With ωB97M-V//r2SCAN+rVV10, we obtain for the reaction O-H* + AlMe2(OiPr) → O-AlMe(OiPr)* + CH4 (AlMe2(OiPr) = isopropoxodimethylaluminium) at a full inhibitor layer of bis(dimethylamino)dimethylsilane (bound by SiMe2(NMe2)2 + H* → SiC4H12N* + C2H7N; 2.1 per nm²) on a-SiO₂ slab with 4.1 surface OH per nm² (1.45 nm² cell) (remark: not checked against measurements; one patch of a glass that a learned potential made; the slab has a lower form) a transition-state energy referenced to the reactants at infinite separation of -0.18 eV, a surface reaction barrier starting from the adsorbed state of 1.28 eV, an inhibitor-induced shift in transition-state energy (inhibited minus uninhibited surface, each at its best site) of 0.76 eV, an energy change of reaction from isolated reactants to adsorbed products of -1.90 eV and an overall energy change of reaction from isolated reactants to isolated products of -1.90 eV.